At the rev-vdW-DF2 level, the reaction 11 Al3Ti(s) + Ti(C6H6)2(g) → 12 TiC(s) + 33 Al(s) + 6 H2(g) (remark: this method missed its lab check, putting depositions too far uphill) shows a ΔE$_{elec}$ of reaction of -5.43 eV, a ΔG$_{rxn}$ (200 °C, each gas at 1 bar) of -10.29 eV, a ΔG$_{rxn}$ (300 °C, each gas at 1 bar) of -10.97 eV and a ΔG$_{rxn}$ (400 °C, each gas at 1 bar) of -11.66 eV.

According to PBE0-D3(BJ), the gas-phase reaction BiMe2(OtBu) → BiMe2 + OtBu has a Bi-O bond distance to the departing ligand in the reactant complex of 2.089 angstrom, a total Mayer-Wiberg bond order to the leaving ligand of 0.72, a k$_{rel}$ (relaxed force constant) of the bond undergoing dissociation of 244 N/m, a QTAIM charge of the leaving ligand in the reactant of -0.61 e and an unrelaxed electronic dissociation energy of 268 kJ mol⁻¹.

At the rev-vdW-DF2 level, BF$_2$ adsorbed on the W(110) surface shows a Bader charge on the adsorbate (net) of -0.51 e, a ΔΦ (after minus before adsorption) at one adsorbate per 1.14 nm² of 0.18 eV and a maximum harmonic vibrational wavenumber of the adsorbate of 1196 cm⁻¹.

According to r2SCAN-D4//ωB97X-D3(BJ), the gas-phase electron-impact dissociative ionization e + IrCl(CO) → Ir(CO)⁺ + Cl + 2e (remark: not checked against measurements) has a thermochemical reaction threshold ΔE(0 K) of 12.25 eV.

At the DFT-r2SCAN level, Si substituting for Co at the coincidence interface of Si-terminated CoSi2(111) with N-terminated wurtzite AlN(000-1) (substituting for Co 1.9 Å from the interface plane, one antisite atom per 1.10 nm², matched at 9:13 surface cells, rotated by 13.9°, AlN strained by 0.7% and 0.7%) (remark: not checked against measurements; an idealized interface, with no sites tried inside the AlN) shows an E$_{seg}$ vs. substitutional solute in bulk CoSi$_2$ (E$_{seg}$ < 0: segregation favored) of 0.31 eV.

According to transition-state theory with Eckart tunneling on PBE0-D3(BJ)//ωB97X-D3(BJ), the gas-phase oxidative addition RuCl2(CO)2 + HCl → RuHCl3(CO)2 (remark: the same calculation in ωB97M-V missed its lab check on rates; may be far slower at low pressure) has a base-10 logarithm of the limiting high-pressure rate constant k$_∞$ in cm³ molecule⁻¹ s⁻¹ at 100 °C of -23.3, a base-10 logarithm of the limiting high-pressure rate constant k$_∞$ in cm³ molecule⁻¹ s⁻¹ at 200 °C of -21.1, a base-10 logarithm of the limiting high-pressure rate constant k$_∞$ in cm³ molecule⁻¹ s⁻¹ at 300 °C of -19.7 and a base-10 logarithm of the limiting high-pressure rate constant k$_∞$ in cm³ molecule⁻¹ s⁻¹ at 400 °C of -18.6.

At the optB88-vdW//rev-vdW-DF2 level, the reaction 13 Al(CH3CH(CH2)CH3)3(g) + 3 TiF4(g) → Ti3Al(s) + 12 Al(CH3CH(CH2)CH3)2F(g) + 15/2 CH3CH(CH3)CH3(g) + 15/2 CH3C(CH2)CH3(g) (remark: this method missed its lab check, putting depositions too far uphill) shows a ΔE$_{elec}$ of reaction of -0.46 eV, a ΔG$_{rxn}$ (200 °C, each gas at 1 bar) of -9.61 eV, a ΔG$_{rxn}$ (300 °C, each gas at 1 bar) of -11.45 eV and a ΔG$_{rxn}$ (400 °C, each gas at 1 bar) of -13.25 eV.

According to r2SCAN on r2SCAN+rVV10 geometries, an O atom (in ClMoO2; bonded to Mo, and to Ga of the surface) of the adsorbed product of the step MoO2Cl2 → MoO2Cl* + Cl* on pristine GaN (10$\bar{1}$0) facet (coverage 1.01 per nm²) (remark: the product may have lower forms; less sure, as electrons probably drifted into a level that the hole pulls down) has a final-state Bader charge of O, including the core-hole charge of -0.66 e and a Bader electrons gained by the adsorbate upon core-hole creation (overestimates the charge transfer) of 0.50.

At the DFT (LDA) level, a 6-layer stack of WS2 in AbA BcB AbA BcB AbA BcB stacking (sites lettered from the bottom, anions in capitals) (remark: not checked against measurements) shows a distance between neighboring atomic planes at the interface of layers 1 and 2 from the bottom of 2.934 angstrom, a distance between neighboring atomic planes at the interface of layers 2 and 3 from the bottom of 2.943 angstrom, a distance between neighboring atomic planes at the interface of layers 3 and 4 from the bottom of 2.944 angstrom, a distance between neighboring atomic planes at the interface of layers 4 and 5 from the bottom of 2.943 angstrom and a distance between neighboring atomic planes at the interface of layers 5 and 6 from the bottom of 2.936 angstrom.

According to ωB97M-V//r2SCAN+rVV10, the reaction Ru(tmm)(CO)3 → Ru(tmm)(CO)2* + CO (Ru(tmm)(CO)3 = tricarbonyl(trimethylenemethane)ruthenium) at a full inhibitor layer of methanesulfonic acid (bound by MeSO3H + NH2* → CH3SO3* + NH3; 3.4 per nm²), less one molecule per cell, on amorphous Si$_3$N$_4$ with 4.3 NH$_2$ and 4.3 NH per 100 Å² of surface (1.16 nm² cell) (remark: not checked against measurements; an unconfirmed saddle; its edge-sharing tetrahedra may be unusually reactive; one patch of a glass that a learned potential made; the slab has a lower form) has an apparent barrier (transition state vs. separated reactants) of 1.05 eV, a ΔE‡ (from the adsorbed state) of 1.76 eV and a shift of the transition-state energy by the inhibitor, inhibited less uninhibited surface, each at its best site of 0.20 eV.

According to rev-vdW-DF2, the reaction CH2CCHC* → CHCCHC* + H* on Ni/Si-terminated NiSi(010) (axes b < a < c) (remark: not checked against measurements; the surface itself rearranges) has a reaction energy at infinite separation of the adsorbed species of 0.66 eV.

At the DFT-r2SCAN level, an O atom (bonded to 3 Ga; 3.60 Å from the defect) at interstitial H (charge +1; as a hydroxyl; nearest metals Zn at 2.4 Å, In at 2.5 Å, In at 2.8 Å, Ga at 2.9 Å and Zn at 2.9 Å) in amorphous In-Ga-Zn oxide (In:Ga:Zn = 1:3:2) (remark: not checked against measurements; a learned potential made the glass; without the cell's charged background, about 0.2 eV higher per unit of positive charge; with the core hole its sign may differ) shows an O 1s binding energy shift in the initial-state approximation, relative to the O mean in the pristine film of 0.03 eV and an initial-state oxygen 1s core-electron binding energy minus that of the same atom without the defect of 0.10 eV.